Calculated properties

crystal & space group & system & theory & remark & result \\
\hline
anatase (TiO2) & - & Ni atom occupying a Ti lattice site, charge -1, spin 1/2, about D2d symmetry, nucleus: Ti with 6 O at 1.93 to 2.03 Å, 2.99 Å from the atom with the most spin, mean of 4 alike & HSE & hardly checked against measurements for such a metal & smallest-magnitude principal value of the ⁴⁷Ti hyperfine tensor -0.07 MHz; principal titanium-47 hyperfine parameter of intermediate magnitude 0.50 MHz; principal value of A(⁴⁷Ti) with the largest magnitude 0.58 MHz; core-polarization contribution to the ⁴⁷Ti isotropic hyperfine coupling 0.14 MHz \\
Al3Pt2 & P-3m1 & - & PBEsol + non-self-consistent spin-orbit coupling on rescaled r²SCAN geometries & not checked against measurements & bulk Sharvin conductance per unit area in the [1-100] direction at room temperature 0.474 ×10¹⁵ S/m² \\
antipolar Pbca phase of HfO2 with 12.5% Ce substitution on the cation sublattice & - & Hf28Ce4O64 SQS supercell, one configuration, matched to the polar phase's (001) plane at 0% biaxial strain, own lowest-energy orientation & r²SCAN & not checked against measurements & ΔE vs. polar Pca21 film -3.9 meV per formula unit \\
intermediate in the gas-phase formation of NiH(PH2)(CO)3 from Ni(CO)3 and PH3 via oxidative addition & - & spin multiplicity 1, containing both the breaking and the forming bonds & ωB97X-D3(BJ) & - & ΔS with respect to the free reactants at 298 K and 1 bar -123.6 J/(mol K); total Hirshfeld charge of the reactant 1 fragment -0.06 e \\
the aqueous equilibrium [Pd(C2HO4)(H2O)3]⁺ ⇌ [Pd(C2O4)(H2O)2] + H2O + H⁺ & - & ligand, in any protonation state: oxalate & DLPNO-CCSD(T)/CBS//B3LYP-D4 plus ωB97M-V/SMD solvation with no outer waters and a literature proton hydration energy & the same calculation in ωB97M-V/SMD missed its lab check; the method's mean absolute error on like measurements is 4.4 log units & dissociation constant (pKa, 25 °C) -8.6 \\
bare monoclinic HfO2(-111) & - & surface Hf atom (bonded to 6 O, and to N of the adsorbate; 0.8 Å below the adsorbate-free surface's top heavy atom) beside the adsorbed product of the step SiH(NMe2)3 → SiH(NMe2)2* + NMe2*, coverage 0.76 per nm² & r²SCAN ΔSCF on r²SCAN+rVV10 geometries & its lab check passed, but had no case like this; its calibration, in a metal, may not carry over; the product may have lower forms; less sure for a transition metal in a compound & BE(Hf 4f7/2) relative to E_vac of the surface prior to adsorption (single-line experimental calibration) 21.34 eV \\
4-layer GaS with AbbA CaaC AccA CaaC stacking & - & atomic planes listed from the bottom, A/B/C for anions and a/b/c for cations & r²SCAN+rVV10 & - & lattice constant a (taken from the isolated layer and kept fixed) 3.576 Å \\
a free-standing (001) film of 5 cation layers cut from β (C2/m) Ga2O3 & - & indexed on a 12.2 × 3.0 × 5.8 Å cell, bare & one-shot HSE06 on r²SCAN+rVV10 orbitals and geometries & not checked against measurements; the k-mesh can miss a band edge & E_vac − E_CBM(bulk) at the surface with the higher vacuum level 6.40 eV \\
IrCp(CO)2 adsorbed on Ir(111) precovered with 5.6 NH per nm² & - & supercell area of 1.61 nm² & rev-vdW-DF2 & this method missed its lab check on clean surfaces; the layer rearranges into a lower form than its reference; the layer has a lower arrangement that the search missed; the search may have missed a lower arrangement of the layer & adsorption energy E_ads (negative = bound) -2.45 eV \\
H_Ir in IrSi(011) (Si-terminated, site depth 3.5 Å) & - & axis setting b < a < c, H sits beside the vacancy centre, formation of the vacancy included & RPBE on rescaled rev-vdW-DF2 geometries & the same calculation in rev-vdW-DF2 missed its lab check on pure metals & substitutional energy of H in place of Ir (H from ½ H2 gas, Ir to bulk Ir) 1.62 eV \\
gas-phase proton-transfer reaction SiH2I2 + CH3CH2OH → SiHI2OCH2CH3 + H2 & - & - & transition-state theory with Eckart tunneling on CCSD(T)//ωB97X-D3(BJ) & the same calculation in ωB97M-V missed its lab check on rates; its basis overbinds saddles with such heavy atoms, so the barrier is probably too low & common logarithm of the high-pressure limiting rate coefficient in cm³ molecule⁻¹ s⁻¹ at 100 °C -30.6; common logarithm of the high-pressure limiting rate coefficient in cm³ molecule⁻¹ s⁻¹ at 200 °C -27.5; common logarithm of the high-pressure limiting rate coefficient in cm³ molecule⁻¹ s⁻¹ at 300 °C -25.4; common logarithm of the high-pressure limiting rate coefficient in cm³ molecule⁻¹ s⁻¹ at 400 °C -23.8 \\
amorphous indium-gallium oxide (3:1 In:Ga) & - & In atom (bonded to 6 O; 3.74 Å from the defect) at interstitial H (charge -1; as H on metal; nearest metals In at 1.7 Å, In at 2.1 Å, In at 2.9 Å, Ga at 3.0 Å and In at 3.6 Å) & LAK on r²SCAN geometries & such values missed their lab check, which had only other elements; a learned potential made the glass; usually not the lowest form at this charge; includes a lasting rearrangement of the glass & indium-115 quadrupolar coupling C_Q -241 MHz \\
diamond-cubic Ge & Fd-3m & Hg on a lattice site, at the measured lattice, charge -1, spin 1/2, about Cs symmetry, nucleus: Ge with 4 Ge at 2.44 to 2.46 Å, 6.23 Å from the atom with the most spin, mean of 2 alike & r²SCAN on HSE06 geometries & probably depends on the cell's size; sensitive to the k-mesh & spin density integrated over the atom's Voronoi cell 0.029 electrons \\
wurtzite AlN & P63mc & Li on Al's site next to Sc on Al's site, charge +1, spin 3/2, about Cs symmetry & r²SCAN on HSE06 geometries & - & net spin magnetization summed over all Al sites 0.00 electrons; net spin magnetization summed over all Li sites 0.11 electrons; net spin magnetization summed over all N sites 2.89 electrons; net spin magnetization summed over all Sc sites 0.00 electrons \\
α-Al2O3 & R-3c & Cl on O's site next to Cl on O's site, charge +1, spin 1/2, about C1 symmetry, nucleus: O with 4 Al at 1.87 to 1.97 Å, 2.61 Å from the atom with the most spin & HSE & this charge is never the stable one & integrated p spin density inside the atomic PAW sphere 0.053 electrons \\
adsorbed NH2 + adsorbed O → adsorbed NH + adsorbed OH on Al-terminated NiAl(100) & - & - & RPBE//rev-vdW-DF2 & not checked against measurements & reaction energy E_rxn, non-interacting separate adsorbates 0.81 eV \\